DFT results

CaMg2Ru in Cmcm
functional: DFT-r2SCAN
unscreened free-carrier plasma energy ħω_p: 3.70 eV
minimum principal-axis bare plasma energy ħω_p,min: 3.31 eV
lowest plasmon frequency: 6.50 eV
plasmonic figure of merit −ε′/ε″ at 633 nm: 0.16
solar absorptance α_s (opaque): 39 %
visible transmittance T_vis at a film thickness of 10 nm: 26 %

Pd2Zn6Al in C2/m
functional: DFT-r2SCAN
unscreened free-carrier plasma energy ħω_p: 6.57 eV
minimum principal-axis bare plasma energy ħω_p,min: 6.23 eV
lowest plasmon frequency: 13.11 eV
plasmonic figure of merit −ε′/ε″ at 633 nm: 0.40
solar absorptance α_s (opaque): 29 %
visible transmittance T_vis at a film thickness of 10 nm: 20 %

Pd3Sn2 in Ibam
functional: DFT-r2SCAN
unscreened free-carrier plasma energy ħω_p: 4.80 eV
minimum principal-axis bare plasma energy ħω_p,min: 4.29 eV
lowest plasmon frequency: 12.52 eV
plasmonic figure of merit −ε′/ε″ at 633 nm: 0.36
solar absorptance α_s (opaque): 33 %
visible transmittance T_vis at a film thickness of 10 nm: 25 %

LaYCuAg in P4mm
functional: DFT-r2SCAN
unscreened free-carrier plasma energy ħω_p: 4.55 eV
minimum principal-axis bare plasma energy ħω_p,min: 3.85 eV
lowest plasmon frequency: 11.52 eV
plasmonic figure of merit −ε′/ε″ at 633 nm: 0.36
solar absorptance α_s (opaque): 40 %
visible transmittance T_vis at a film thickness of 10 nm: 40 %

CaLa2YTe4 in P2/m
functional: r²SCAN+rVV10
unscreened free-carrier plasma energy ħω_p: 3.99 eV
minimum principal-axis bare plasma energy ħω_p,min: 3.75 eV
lowest plasmon frequency: 14.67 eV
solar absorptance α_s (opaque): 57 %
visible transmittance T_vis at a film thickness of 10 nm: 80 %
hyperbolic bandwidth: 0.00 eV

Ba2GaBiAs in P2_1/m
functional: r²SCAN+rVV10
unscreened free-carrier plasma energy ħω_p: 2.61 eV
minimum principal-axis bare plasma energy ħω_p,min: 0.78 eV
lowest plasmon frequency: 10.65 eV
solar absorptance α_s (opaque): 64 %
visible transmittance T_vis at a film thickness of 10 nm: 47 %
hyperbolic bandwidth: 0.49 eV

Ba5In5Si in P-6m2
functional: DFT-r2SCAN
unscreened free-carrier plasma energy ħω_p: 1.92 eV
minimum principal-axis bare plasma energy ħω_p,min: 1.63 eV
lowest plasmon frequency: 9.62 eV
solar absorptance α_s (opaque): 47 %
visible transmittance T_vis at a film thickness of 10 nm: 26 %
hyperbolic bandwidth: 0.00 eV

Sc3CSe2 in Immm
functional: DFT-r2SCAN
unscreened free-carrier plasma energy ħω_p: 3.57 eV
minimum principal-axis bare plasma energy ħω_p,min: 2.50 eV
lowest plasmon frequency: 1.31 eV
onset of interband transitions: 0.34 eV
width Δ(ħω) of the transparency band above the plasmon: 0.35 eV
solar absorptance α_s (opaque): 63 %